According to vdW-DF3-opt1, tetragonal CuAg$_{2}$Mg [I4/mmm] (-2.4% biaxial strain in the (110) plane) has a computed band gap of 0.00 eV.
At the PET-OMat-S (machine-learned potential) level, cubic MnZrF6 [Fm-3m] (+0.5% biaxial strain in the (001) plane) shows an energy relative to the unstrained cell of 0.483 meV/atom and a mean in-plane stress, positive in tension of 0.842 GPa.
According to HSE, monoclinic Al$_{4}$Ag [C2/m] has a formation energy of 0.00 eV per atom.
At the r²SCAN level, trigonal AlCdCrF$_{6}$ [P312] shows a volume of 15.7 Å³ per atom.
According to r²SCAN+D3(BJ), Ir2SOCl2 [Pm] has a volume of 17.4 Å³ per atom.
At the GGA-PBEsol level, rock-salt cadmium selenide (at 1 GPa) shows a bulk modulus of 76 GPa. As measured, CdSe (6-coordinate, Fm-3m) has a bulk modulus of 74 GPa (high-pressure phase).
At the GGA-PBEsol level, rhombohedral Pt$_{3}$Ca$_{2}$Si [R-3m] shows a volume of 17.6 Å³ per atom.
According to GGA-PBEsol, tetragonal Ga$_{4}$Zr$_{3}$HfSb$_{4}$ [I4mm] has a density of states within about 0.4 eV of the Fermi level of 0.645 states/eV per atom and a highest zone-centre vibration of the computed cell of 223.3 cm⁻¹.